| Formula | Symmetry | Case | Method | Remark | Result |
|---|---|---|---|---|---|
| tetragonal CoMnN2 | P-4m2 | superlattice period 1 + 1 | HSE | doubtful: it includes the strain energy of another functional's geometry | formation energy from the elements 0.46 eV/atom |
| rhombohedral Hf3Nb3Si2 | R-3 | superlattice period 2 + 2 | MACE-MPA-0 (machine-learned potential) | - | average volume per atom 17.6 Å^3/atom |